Relaxed structures from a DFT study of interstitial O at the Ga core of the Lomer edge dislocation in GaAs (F-43m)

They can include metastable forms and reference structures, such as a clean host or a free molecule. Learned potentials proposed many of the starting structures, and made any amorphous part.

The defect in the dipole's cell (As280Ga280O, charge +2), relaxed in r2SCAN:
561
Lattice="19.9079 -20.1493 -2.0116 19.9108 20.1493 1.9971 0 0 16.0337" pbc="T T T"
Ga 19.936 -18.001 -0.006
As 22.029 -16.556 -0.005
As 18.064 -16.507 -0.006
Ga 24.434 -12.28 -0.009
Ga 20.443 -12.248 -0.007
Ga 16.549 -12.143 -0.005
Ga 12.632 -11.98 -0.004
As 26.512 -10.882 -0.009
As 18.534 -10.753 -0.005
As 22.456 -10.812 -0.009
As 10.615 -10.675 -0.002
As 14.64 -10.68 -0.003
Ga 8.616 -6.692 -0.001
Ga 12.614 -6.692 -0.002
Ga 16.524 -6.575 -0.002
Ga 20.389 -6.485 -0.006
Ga 24.391 -6.472 -0.009
Ga 28.473 -6.378 -0.011
Ga 32.578 -6.378 -0.012
As 10.615 -5.391 0.001
As 6.71 -5.239 0.015
As 14.519 -5.239 0.013
As 18.375 -5.046 -0.002
As 22.333 -5.031 -0.007
As 26.364 -4.975 -0.01
As 34.686 -4.976 -0.012
As 30.525 -4.854 -0.011
Ga 5.392 -0.825 0.008
Ga 15.839 -0.825 0.004
Ga 1.472 -0.746 0.001
Ga 19.759 -0.746 -0.006
Ga 23.757 -0.7 -0.008
Ga 37.293 -0.7 -0.013
Ga 27.831 -0.62 -0.01
Ga 33.22 -0.62 -0.012
Ga 9.053 -1.166 0.057
Ga 12.177 -1.165 0.058
As 19.542 -19.402 1.998
Ga 18.289 -15.093 1.998
Ga 22.252 -15.134 1.998
As 20.324 -13.668 1.998
As 24.339 -13.728 1.999
As 16.475 -13.516 2
Ga 18.54 -9.363 1.999
Ga 22.464 -9.369 1.996
Ga 26.505 -9.392 1.994
Ga 30.525 -9.398 1.993
Ga 10.615 -9.335 2.001
Ga 14.633 -9.336 2
As 8.603 -8.021 2.006
As 12.626 -8.021 2.004
As 16.584 -7.936 2.003
As 20.48 -7.904 1.998
As 24.47 -7.93 1.995
As 28.513 -7.874 1.994
Ga 10.615 -4.028 1.976
Ga 6.814 -3.86 2.01
Ga 14.416 -3.859 2.008
Ga 18.194 -3.635 2.003
Ga 22.152 -3.601 1.998
Ga 26.233 -3.521 1.995
Ga 34.818 -3.522 1.993
Ga 30.526 -3.361 1.994
As 8.781 -2.529 2.034
As 12.448 -2.529 2.034
As 5.083 -2.222 2.013
As 16.147 -2.221 2.009
As 20.073 -2.151 2
As 24.074 -2.118 1.997
As 36.976 -2.118 1.992
As 28.23 -2.022 1.995
As 32.821 -2.022 1.992
Ga 8.16 1.923 2.011
Ga 13.072 1.922 2.009
Ga 4.035 2.108 2.008
Ga 17.197 2.108 2.002
Ga 21.204 2.147 1.998
Ga 25.135 2.206 1.996
Ga 35.916 2.207 1.991
Ga 28.794 2.684 1.994
Ga 32.259 2.684 1.993
As 10.615 3.097 1.995
As 6.226 3.486 2.012
As 15.005 3.485 2.01
As 19.11 3.592 2
As 23.076 3.641 1.998
As 26.772 3.936 1.995
As 34.28 3.937 1.993
As 30.527 4.281 1.993
Ga 8.601 7.726 2.003
Ga 12.632 7.726 2.002
Ga 16.707 7.868 1.999
Ga 20.699 7.9 1.997
Ga 24.592 8.005 1.996
Ga 28.509 8.169 1.994
As 10.616 9.246 2.001
As 14.628 9.267 2
As 18.685 9.335 1.999
As 22.607 9.395 1.996
As 26.5 9.468 1.997
Ga 24.617 13.573 1.999
Ga 16.752 13.677 1.999
Ga 20.752 13.664 1.999
As 18.809 15.118 1.999
As 22.766 15.103 2.001
Ga 19.944 -18.001 4.001
As 22.038 -16.561 4
As 18.069 -16.509 4.001
Ga 24.433 -12.278 4.002
Ga 20.442 -12.248 4.002
Ga 16.547 -12.141 4.004
Ga 12.632 -11.979 4.004
As 26.513 -10.882 3.998
As 18.533 -10.753 4.003
As 22.455 -10.811 4.001
As 10.615 -10.674 4.004
As 14.639 -10.678 4.004
Ga 8.63 -6.669 4.002
Ga 12.6 -6.669 4
Ga 16.511 -6.564 4.004
Ga 20.385 -6.482 4.002
Ga 24.389 -6.471 4
Ga 28.473 -6.378 3.998
Ga 32.578 -6.378 3.997
As 10.614 -5.353 3.992
As 6.717 -5.225 4.008
As 14.512 -5.224 4.005
As 18.371 -5.044 4.005
As 22.33 -5.03 4.002
As 26.363 -4.975 3.999
As 34.687 -4.976 3.997
As 30.525 -4.854 3.997
Ga 9.398 -1.212 4.016
Ga 11.831 -1.212 4.016
Ga 5.53 -0.816 4.007
Ga 15.699 -0.815 4.003
Ga 1.521 -0.743 4.007
Ga 19.709 -0.743 4.001
Ga 23.739 -0.699 4
Ga 37.311 -0.699 3.995
Ga 27.825 -0.62 3.999
Ga 33.226 -0.62 3.996
As 7.734 0.532 4.006
As 13.495 0.532 4.004
As 3.661 0.7 4.008
As 17.569 0.7 4.002
As 21.597 0.747 4.001
As 25.629 0.819 4.001
As 35.422 0.821 3.995
As 29.284 1.347 3.998
As 31.769 1.347 3.997
Ga 10.616 4.641 3.99
Ga 6.396 4.931 4.009
Ga 14.836 4.93 4.006
Ga 18.888 5.015 4.003
Ga 22.853 5.055 4.002
Ga 26.68 5.306 3.999
Ga 34.372 5.308 3.997
Ga 30.526 5.578 3.997
As 8.581 6.218 4.005
As 12.651 6.218 4.003
As 16.8 6.42 4.006
As 20.817 6.48 4.003
As 24.666 6.632 4.001
As 28.517 6.838 3.999
As 32.535 6.839 3.997
Ga 14.637 10.757 4.004
Ga 18.678 10.779 4.003
Ga 22.601 10.786 4.001
Ga 26.508 10.812 4
As 16.671 12.219 4.004
As 20.661 12.245 4.003
As 24.556 12.212 4.004
As 12.628 12.275 4.004
Ga 18.989 16.548 4.004
Ga 22.947 16.513 4.006
As 21.068 17.998 4.004
As 19.545 -19.401 6.005
Ga 18.291 -15.094 6.005
Ga 22.257 -15.137 6.003
As 20.328 -13.671 6.005
As 24.346 -13.735 6.003
As 16.476 -13.517 6.007
Ga 18.538 -9.362 6.006
Ga 22.463 -9.367 6.004
Ga 26.506 -9.393 6.003
Ga 30.525 -9.398 6.001
Ga 10.615 -9.333 6.006
Ga 14.629 -9.332 6.005
As 8.606 -8.015 6.003
As 12.623 -8.015 6.001
As 16.582 -7.935 6.004
As 20.478 -7.903 6.005
As 24.47 -7.93 6.004
As 28.513 -7.874 6.002
Ga 10.615 -4.026 6
Ga 6.829 -3.856 6.005
Ga 14.402 -3.855 6.003
Ga 18.18 -3.628 6.004
Ga 22.145 -3.599 6.004
Ga 26.229 -3.52 6.003
Ga 34.822 -3.521 6.001
Ga 30.526 -3.361 6.001
As 8.788 -2.515 6.004
As 12.442 -2.515 6.004
As 5.104 -2.214 6.008
As 16.126 -2.213 6.003
As 20.061 -2.148 6.005
As 24.067 -2.117 6.004
As 36.983 -2.117 5.999
As 28.228 -2.022 6.003
As 32.823 -2.022 6.001
Ga 8.184 1.934 5.995
Ga 13.047 1.935 5.992
Ga 4.048 2.107 6.008
Ga 17.184 2.107 6.002
Ga 21.196 2.148 6.004
Ga 25.132 2.206 6.004
Ga 35.919 2.208 5.999
Ga 28.793 2.684 6.002
Ga 32.26 2.683 6.001
As 10.615 3.118 6.003
As 6.236 3.477 6.008
As 14.995 3.476 6.005
As 19.101 3.588 6.006
As 23.071 3.639 6.005
As 26.771 3.935 6.003
As 34.281 3.936 6.001
As 30.527 4.28 6.001
Ga 8.603 7.727 6.006
Ga 12.631 7.727 6.005
Ga 16.708 7.871 6.009
Ga 20.699 7.9 6.007
Ga 24.594 8.007 6.004
Ga 28.51 8.169 6.003
As 10.616 9.248 6.008
As 14.628 9.267 6.008
As 18.686 9.337 6.009
As 22.608 9.395 6.005
As 26.502 9.47 6.004
Ga 24.629 13.584 6.005
Ga 16.753 13.677 6.008
Ga 20.756 13.667 6.007
As 18.811 15.119 6.007
As 22.77 15.105 6.008
Ga 19.944 -18.002 8.008
As 22.041 -16.561 8.008
As 18.07 -16.509 8.009
Ga 24.435 -12.28 8.006
Ga 20.443 -12.249 8.008
Ga 16.548 -12.141 8.009
Ga 12.631 -11.978 8.011
As 26.514 -10.884 8.007
As 18.534 -10.754 8.009
As 22.456 -10.813 8.007
As 10.615 -10.672 8.01
As 14.639 -10.678 8.007
Ga 8.627 -6.686 8.01
Ga 12.602 -6.685 8.009
Ga 16.517 -6.573 8.009
Ga 20.384 -6.482 8.008
Ga 24.389 -6.471 8.007
Ga 28.472 -6.378 8.006
Ga 32.578 -6.378 8.005
As 10.614 -5.371 8.001
As 6.719 -5.237 7.998
As 14.511 -5.237 7.996
As 18.368 -5.043 8.005
As 22.328 -5.03 8.008
As 26.362 -4.975 8.007
As 34.688 -4.976 8.005
As 30.525 -4.854 8.006
Ga 9.4 -1.18 7.957
Ga 11.83 -1.18 7.957
Ga 5.527 -0.817 8.003
Ga 15.703 -0.817 7.999
Ga 1.523 -0.743 8.014
Ga 19.707 -0.743 8.008
Ga 23.737 -0.699 8.008
Ga 37.313 -0.698 8.003
Ga 27.824 -0.62 8.007
Ga 33.227 -0.62 8.005
As 7.728 0.544 8
As 13.502 0.544 7.998
As 3.663 0.702 8.013
As 17.567 0.703 8.007
As 21.594 0.748 8.009
As 25.627 0.819 8.009
As 35.424 0.821 8.003
As 29.283 1.347 8.006
As 31.769 1.347 8.005
Ga 10.616 4.66 7.997
Ga 6.404 4.921 8.01
Ga 14.828 4.92 8.007
Ga 18.884 5.012 8.009
Ga 22.851 5.054 8.009
Ga 26.68 5.306 8.007
Ga 34.373 5.307 8.004
Ga 30.526 5.578 8.005
As 8.581 6.222 8.011
As 12.652 6.222 8.01
As 16.794 6.414 8.011
As 20.813 6.477 8.01
As 24.665 6.631 8.007
As 28.516 6.838 8.006
As 32.535 6.839 8.005
Ga 14.636 10.756 8.012
Ga 18.679 10.781 8.012
Ga 22.603 10.787 8.008
Ga 26.511 10.816 8.005
As 16.671 12.218 8.012
As 20.663 12.246 8.01
As 24.559 12.214 8.005
As 12.628 12.275 8.013
Ga 22.961 16.52 8.008
Ga 18.997 16.55 8.01
As 21.08 18.001 8.009
As 8.802 -2.568 9.923
As 12.428 -2.569 9.922
As 19.537 -19.4 10.013
Ga 18.289 -15.093 10.013
Ga 22.255 -15.135 10.012
As 20.326 -13.669 10.012
As 24.343 -13.732 10.01
As 16.475 -13.515 10.013
Ga 18.542 -9.366 10.014
Ga 22.465 -9.371 10.011
Ga 26.506 -9.394 10.011
Ga 30.525 -9.399 10.011
Ga 10.615 -9.339 10.018
Ga 14.636 -9.341 10.013
As 8.602 -8.026 10.013
As 12.628 -8.025 10.011
As 16.585 -7.939 10.012
As 20.48 -7.905 10.011
As 24.471 -7.931 10.011
As 28.514 -7.875 10.01
Ga 10.615 -4.102 10.04
Ga 6.791 -3.895 10.004
Ga 14.441 -3.895 10.002
Ga 18.191 -3.641 10.01
Ga 22.148 -3.602 10.012
Ga 26.23 -3.521 10.011
Ga 34.821 -3.522 10.009
Ga 30.526 -3.362 10.01
As 5.098 -2.219 10.005
As 16.133 -2.219 10.001
As 20.063 -2.149 10.011
As 24.068 -2.117 10.012
As 36.982 -2.117 10.007
As 28.228 -2.022 10.011
As 32.823 -2.022 10.009
Ga 8.203 1.948 9.97
Ga 13.028 1.948 9.967
Ga 4.053 2.108 10.011
Ga 17.179 2.108 10.006
Ga 21.195 2.148 10.012
Ga 25.131 2.206 10.013
Ga 35.92 2.207 10.007
Ga 28.793 2.684 10.01
Ga 32.26 2.683 10.009
As 10.615 3.135 10.011
As 6.245 3.479 10.019
As 14.986 3.479 10.016
As 19.098 3.589 10.014
As 23.07 3.639 10.013
As 26.77 3.934 10.011
As 34.281 3.936 10.009
As 30.527 4.28 10.01
Ga 8.604 7.726 10.017
Ga 12.629 7.726 10.016
Ga 16.706 7.869 10.013
Ga 20.699 7.9 10.013
Ga 24.593 8.007 10.01
Ga 28.51 8.17 10.01
As 10.616 9.247 10.017
As 14.627 9.265 10.016
As 18.685 9.335 10.014
As 22.607 9.395 10.011
As 26.502 9.47 10.008
Ga 24.625 13.576 10.01
Ga 16.754 13.677 10.016
Ga 20.757 13.666 10.013
As 18.813 15.12 10.014
As 22.773 15.105 10.009
Ga 19.937 -18.002 12.019
As 22.033 -16.557 12.015
As 18.066 -16.506 12.017
Ga 24.435 -12.281 12.017
Ga 20.444 -12.249 12.017
Ga 16.549 -12.144 12.019
Ga 12.633 -11.981 12.02
As 26.513 -10.883 12.016
As 18.535 -10.754 12.019
As 22.457 -10.813 12.016
As 10.615 -10.676 12.021
As 14.641 -10.68 12.018
Ga 8.606 -6.705 12.024
Ga 12.624 -6.704 12.022
Ga 16.526 -6.579 12.017
Ga 20.391 -6.488 12.015
Ga 24.391 -6.473 12.015
Ga 28.473 -6.379 12.014
Ga 32.577 -6.379 12.013
As 10.615 -5.414 12.029
As 6.711 -5.238 12.018
As 14.52 -5.238 12.016
As 18.376 -5.048 12.014
As 22.332 -5.032 12.016
As 26.364 -4.976 12.015
As 34.686 -4.977 12.013
As 30.525 -4.855 12.014
Ga 8.75 -1.472 12.017
Ga 12.48 -1.472 12.017
Ga 1.506 -0.751 12.025
Ga 5.452 -0.846 12.024
Ga 15.78 -0.845 12.02
Ga 19.725 -0.751 12.018
Ga 23.743 -0.7 12.017
Ga 37.308 -0.7 12.012
Ga 27.827 -0.62 12.015
Ga 33.225 -0.62 12.013
As 7.689 0.619 12.024
As 13.543 0.618 12.021
As 3.638 0.716 12.024
As 17.593 0.716 12.019
As 21.602 0.75 12.017
As 25.63 0.82 12.017
As 35.421 0.821 12.011
As 29.284 1.347 12.014
As 31.769 1.348 12.014
Ga 10.616 4.649 12.039
Ga 6.403 4.929 12.023
Ga 14.829 4.929 12.02
Ga 18.886 5.014 12.017
Ga 22.852 5.055 12.016
Ga 26.68 5.307 12.014
Ga 34.372 5.308 12.012
Ga 30.526 5.579 12.014
As 8.583 6.22 12.024
As 12.649 6.22 12.023
As 16.797 6.417 12.017
As 20.815 6.479 12.017
As 24.666 6.632 12.014
As 28.516 6.838 12.014
As 32.535 6.84 12.012
Ga 14.636 10.755 12.02
Ga 18.677 10.777 12.018
Ga 22.599 10.783 12.016
Ga 26.505 10.807 12.014
As 16.671 12.217 12.019
As 20.66 12.244 12.016
As 24.556 12.21 12.013
As 12.628 12.274 12.021
Ga 18.994 16.547 12.018
Ga 22.951 16.508 12.014
As 21.079 18 12.015
As 19.509 -19.397 14.023
Ga 18.289 -15.094 14.022
Ga 22.253 -15.136 14.023
As 20.325 -13.67 14.022
As 24.343 -13.734 14.021
As 16.475 -13.516 14.024
Ga 18.542 -9.365 14.023
Ga 22.465 -9.37 14.02
Ga 26.506 -9.393 14.02
Ga 30.525 -9.398 14.019
Ga 10.615 -9.34 14.026
Ga 14.639 -9.343 14.025
As 8.599 -8.03 14.031
As 12.631 -8.029 14.029
As 16.585 -7.937 14.025
As 20.481 -7.904 14.022
As 24.471 -7.931 14.02
As 28.514 -7.875 14.019
Ga 10.615 -4.099 14.021
Ga 6.774 -3.906 14.036
Ga 14.456 -3.906 14.033
Ga 18.205 -3.648 14.021
Ga 22.156 -3.604 14.02
Ga 26.234 -3.522 14.019
Ga 34.817 -3.523 14.017
Ga 30.526 -3.362 14.018
As 5.076 -2.231 14.033
As 16.154 -2.231 14.029
As 20.076 -2.153 14.022
As 24.075 -2.118 14.02
As 36.975 -2.118 14.015
As 28.231 -2.022 14.019
As 32.82 -2.022 14.017
Ga 4.041 2.109 14.037
Ga 17.191 2.109 14.032
Ga 21.203 2.147 14.023
Ga 25.135 2.206 14.021
Ga 35.916 2.207 14.015
Ga 28.794 2.685 14.018
Ga 32.259 2.684 14.018
As 10.615 3.112 14.047
As 6.239 3.484 14.023
As 14.992 3.483 14.02
As 19.106 3.592 14.021
As 23.075 3.642 14.021
As 26.772 3.936 14.018
As 34.28 3.938 14.016
As 30.527 4.281 14.018
Ga 8.602 7.726 14.03
Ga 12.631 7.726 14.029
Ga 16.706 7.867 14.024
Ga 20.698 7.899 14.022
Ga 24.592 8.004 14.02
Ga 28.508 8.168 14.019
As 10.616 9.246 14.027
As 14.628 9.266 14.025
As 18.684 9.334 14.023
As 22.606 9.394 14.02
As 26.5 9.468 14.019
Ga 24.616 13.57 14.018
Ga 16.751 13.676 14.024
Ga 20.75 13.661 14.02
As 18.809 15.117 14.022
As 22.765 15.1 14.018
As 8.784 -2.587 14.102
As 12.446 -2.587 14.102
Ga 8.185 1.93 14.085
Ga 13.047 1.93 14.083
O 10.615 -0.299 15.976
As 7.487 0.604 16.047
As 13.744 0.604 16.044
As 3.572 0.717 16.035
As 17.658 0.716 16.029
As 21.63 0.753 16.026
As 25.641 0.821 16.025
As 35.41 0.823 16.02
As 29.285 1.349 16.023
As 31.768 1.349 16.022
Ga 10.616 4.65 16.047
Ga 6.4 4.921 16.036
Ga 14.832 4.92 16.033
Ga 18.887 5.013 16.028
Ga 22.852 5.054 16.026
Ga 26.68 5.306 16.024
Ga 34.372 5.307 16.021
Ga 30.526 5.578 16.023
As 8.58 6.218 16.034
As 12.652 6.218 16.033
As 16.796 6.414 16.028
As 20.816 6.479 16.027
As 24.666 6.632 16.025
As 28.516 6.838 16.024
As 32.536 6.839 16.022
Ga 14.636 10.756 16.029
Ga 18.677 10.778 16.028
Ga 22.599 10.784 16.025
Ga 26.502 10.805 16.025
As 16.671 12.218 16.028
As 20.66 12.245 16.027
As 24.556 12.212 16.026
As 12.628 12.274 16.029
Ga 18.986 16.545 16.026
Ga 22.936 16.501 16.025
As 21.066 17.996 16.026
